Computed values

An O atom (bonded to C, and to 3 Co of the surface) of intact adsorbed CF3COOH on pristine cobalt (0001) substrate (surface coverage 1.19 nm⁻²) was studied in r2SCAN+rVV10, where its d(O–C) equals 1.38 Å, its closest O–Co contact distance to the surface equals 1.99 Å, its d<sub>max</sub>(O–Co_surf) equals 2.23 Å and its z coordinate relative to the highest non-hydrogen atom of the slab without adsorbate equals 1.5 Å.
Within r2SCAN+rVV10, an O atom (in CHO2; bonded to C, and to Zn of the surface) of reacted HCOOH (split into CHO2 (on Zn) and H (on O)) on hydroxylated hexagonal (wurtzite) ZnO(10-10) with terminal OH at 3.0, bridging OH at 3.0 and H<sub>2</sub>O at 3.0 per nm² (surface coverage 0.75 nm⁻²) (remark: other products may be lower) is found to have a d(O–C) of 1.26 Å, a d(O–Zn_surf) of 2.24 Å and a z coordinate relative to the highest non-hydrogen atom of the slab without adsorbate of 0.2 Å.